crystal & symmetry & case & theory & remark & substitution energy [eV] \\
\hline
Ag$_{5}$Al$_{7}$ & P2/m, no. 10 & substitutional Si on the Al site (next to 7 Ag and 5 Al), 1/14 substitution & PBEsol & - & 0.53 \\
Ga$_{6}$P$_{4}$AsSb & Pm, no. 6 & substitutional Si on the As site, 1/4 substitution & PET-OMat-S (machine-learned potential) & - & 0.97 \\
HfS$_{3}$ & P2$_{1}$/m, no. 11 & substitutional Zr on the Hf site, 1/12 substitution & HSE06+D3(BJ) & doubtful: it includes the strain energy of another functional's geometry & -0.13 \\
K$_{3}$Zn$_{2}$F$_{7}$ & I4/mmm, no. 139 & substitutional Rb on the K site (12-fold site), 1/6 substitution & PBEsol & - & 0.08 \\
Pb$_{7}$SnS$_{8}$ & P4/mmm, no. 123 & substitutional As on the S site (site 3 of 4), 1/16 substitution & r²SCAN & doubtful & 1.73 \\
La2Pd3CuAl4 & P-4m2 & Ni substituting for Pd (4-fold site), 1 in 12 & OFR2 & doubtful: it includes the strain energy of another functional's geometry & 0.82 \\
Zr$_{3}$CN$_{2}$ & P$\bar{6}$m2, no. 187 & substitutional F on the N site (site 1 of 2), 1/12 substitution & LDA & doubtful: it includes the strain energy of another functional's geometry & -0.02 \\
chalcostibite CuSbS$_{2}$ & Pnma, no. 62 & substitutional Ga on the Sb site, 1/8 substitution & r²SCAN & - & -0.63 \\
TaNbCo$_{3}$Al$_{3}$ & P4mm, no. 99 & substitutional Au on the Co site (next to 4 Al, 4 Co and 4 Ta), 1/12 substitution & r²SCAN & - & -0.05 \\
A15 Ta$_{3}$Au & - & substitutional Y on the Au site, 1/8 substitution & MACE-MPA-0 (machine-learned potential) & - & 2.47 \\
Ga$_{7}$AsSb$_{6}$ & Imm2, no. 44 & substitutional S on the Sb site (site 3 of 3), 1/12 substitution & SevenNet-l3i5 (machine-learned potential) & - & -0.28 \\
TiSi2-type RuAl$_{2}$ & - & substitutional Bi on the Al site, 1/16 substitution & PBEsol & - & 3.85 \\
VW$_{5}$Mo$_{6}$ & Immm, no. 71 & substitutional Pb on the Mo site (next to 2 V and 6 W), 1/12 substitution & r2SCAN+SOC & doubtful: it includes the strain energy of another functional's geometry & 3.10 \\
BeCdSe2 & I-42d & Ga substituting for Be, 1 in 8 & r2SCAN+rVV10 & doubtful: it includes the strain energy of another functional's geometry & 1.95 \\
SrAgVO$_{4}$ & P2$_{1}$/m, no. 11 & substitutional Mg on the Ag site, 1/4 substitution & MS1 & doubtful: it includes the strain energy of another functional's geometry & -3.07 \\
Lu$_{2}$Te$_{3}$ & R$\bar{3}$, no. 148 & substitutional Zr on the Lu site (site 2 of 3), 1/12 substitution & r2SCAN+D3(BJ)-ATM & - & 1.68 \\